Simulation summary

LiTi3S6 [P-3m1]
functional: GFN1-xTB (tight binding)
remark: doubtful: it relaxed to a cell whose proportions differ from the given one's by over 8%
DOS within ~0.2 eV of E_F: 1.155 states/eV per atom

monoclinic PtPdNi2 [Cm], non-spin-polarized
functional: PBEsol
DOS within ~0.2 eV of E_F: 2.367 states/eV per atom
Fermi-surface average of v_F: 1.902 10⁵ m/s

rhombohedral Ni3Cu3Si2 [R-3m]
functional: LDA (VWN)
DOS within ~0.2 eV of E_F: 0.411 states/eV per atom

orthorhombic CaMgHfGe2 [Cmmm], biaxial ε_∥ = -1%, (001) plane
functional: PBE
DOS within ~0.2 eV of E_F: 0.282 states/eV per atom
strain-induced change in total energy: 1.935 meV atom⁻¹
mean in-plane stress σ_∥ (positive = tensile): -1.475 GPa

monoclinic Ir2PtPdSi4 [Pm]
functional: r2SCAN
DOS within ~0.2 eV of E_F: 0.154 states/eV per atom

orthorhombic KInOSe [Pmm2], under uniaxial strain of +2.4% in the [100] direction
functional: LDA
DOS within ~0.2 eV of E_F: 0.163 states/eV per atom
Fermi-surface average of v_F: 3.173 10⁵ m/s
strain-induced change in total energy: 3.434 meV atom⁻¹
axial stress under uniaxial loading (tensile positive): 1.855 GPa

monoclinic MnFeGe2 [P21]
functional: PBE
DOS within ~0.2 eV of E_F: 0.703 states/eV per atom
spin polarization near the Fermi level: -63.60 %
maximum local spin moment: 1.981 μB

Cu2ZnSnO4 [P-3m1]
functional: PBEsol
DOS within ~0.2 eV of E_F: 0.570 states/eV per atom

YTiGe [P4/nmm]
functional: PBEsol
DOS within ~0.2 eV of E_F: 1.067 states/eV per atom

TaNbC2 [P-6m2], +4.5% shear strain between [11-20] and [1-100]
functional: WC
DOS within ~0.2 eV of E_F: 0.803 states/eV per atom
Fermi-surface average of v_F: 3.440 10⁵ m/s

Co4SiGe [P-6m2]
functional: r2SCAN+rVV10
DOS within ~0.2 eV of E_F: 0.858 states/eV per atom

NbWO4 [P-6m2], +1.5% biaxial strain in the (0001) plane, other dimensions held
functional: r2SCAN+D3(BJ)
DOS within ~0.2 eV of E_F: 0.413 states/eV per atom

orthorhombic KInHf2Se6 [Amm2]
functional: LDA
DOS within ~0.2 eV of E_F: 0.241 states/eV per atom

rhombohedral CuFeSeTe [R3m]
functional: WC
DOS within ~0.2 eV of E_F: 0.692 states/eV per atom
Fermi-surface average of v_F: 3.676 10⁵ m/s
spin polarization near the Fermi level: -24.43 %
maximum local spin moment: 2.604 μB

tetragonal NiAl5 [P4/mmm]
functional: r2SCAN
DOS within ~0.2 eV of E_F: 0.360 states/eV per atom

ScCd2 [P6/mmm], at 3 GPa
functional: WC
DOS within ~0.2 eV of E_F: 0.747 states/eV per atom
Fermi-surface average of v_F: 4.837 10⁵ m/s

cubic LiCdAuSn [F-43m], constrained to the LiMgAuSn lattice
functional: r2SCAN+rVV10
DOS within ~0.2 eV of E_F: 0.203 states/eV per atom
Fermi-surface average of v_F: 11.24 10⁵ m/s

WNbS2Te2, free-standing 2D crystal
functional: PBE
DOS within ~0.2 eV of E_F: 0.616 states/eV per atom

hexagonal CaHgGeSb2 [P-6m2], biaxial ε_∥ = -1.6%, (0001) plane
functional: PBEsol
DOS within ~0.2 eV of E_F: 0.507 states/eV per atom

Fe2RuNi [R-3m], on the lattice of Fe2CoNi
functional: PBEsol
remark: doubtful
DOS within ~0.2 eV of E_F: 1.354 states/eV per atom
spin polarization near the Fermi level: 4.15 %

rhombohedral Co3Pb2 [R-3m]
functional: MS2
DOS within ~0.2 eV of E_F: 0.430 states/eV per atom
spin polarization near the Fermi level: 3.15 %
maximum local spin moment: 1.546 μB

hexagonal LiCaGa [P-6m2], biaxial ε_∥ = -0.8%, (0001) plane
functional: r2SCAN+D4
DOS within ~0.2 eV of E_F: 0.770 states/eV per atom

tetragonal YMnAl [P4/nmm]
functional: r2SCAN
DOS within ~0.2 eV of E_F: 0.529 states/eV per atom
spin polarization near the Fermi level: 10.73 %
maximum local spin moment: 3.311 μB

tetragonal WMoO6 [P4/mmm]
functional: PBEsol
remark: doubtful
DOS within ~0.2 eV of E_F: 0.102 states/eV per atom